First-principles data

[PBEsol] ZrNi2Si2 in I4/mmm, Ta substituting for Zr, 1 in 5: energy of substitution = 1.66 eV
[r2SCAN+D3(BJ)-ATM] Ag₆GeSO₈ in I4₁/amd, #141, W_Ag (5-fold site), site fraction 1/12: energy of substitution = 0.62 eV
[SG4] Y₂Pt₄NiGa₃ in C222, #21, Al_Pt (site 2 of 3), site fraction 1/12 (remark: doubtful: it includes the strain energy of another functional's geometry): energy of substitution = 0.88 eV
[SevenNet-0 (machine-learned potential)] Ir₅Sn₇ in I4mm, #107, Bi_Sn (site 1 of 3), site fraction 1/21: energy of substitution = 0.71 eV
[PBEsol] RhCu₃ in I4/mmm, #139, Ag_Cu (site 1 of 2), site fraction 1/24: energy of substitution = 0.52 eV
[PET-OMAD-S (machine-learned potential)] Cu₂GeTe₃ in Cm, #8, Sn_Ge, site fraction 1/5: energy of substitution = -0.22 eV
[PBEsol] ZnGaAsS in R3m, Sn substituting for Ga, 1 in 13 (remark: doubtful): energy of substitution = 1.55 eV
[r2SCAN] Cu3Au-type VPt₃, Ir_Pt, site fraction 1/24 (remark: doubtful): energy of substitution = 0.22 eV
[PBEsol] NbSi₄C₅ in I-4m2, #119, B_C (site 2 of 3), site fraction 1/25: energy of substitution = 1.33 eV
[r2SCAN] NbW2C3 in P-6m2, S substituting for C (next to 6 W), 1 in 12: energy of substitution = -0.02 eV
[HSE06] CaLaPt4Sn2 in P-6m2, In substituting for Sn, 1 in 8 (remark: doubtful: it includes the strain energy of another functional's geometry): energy of substitution = 0.13 eV
[r2SCAN] Fe₄Pt in I4/m, #87, Co_Pt, site fraction 1/5: energy of substitution = 0.26 eV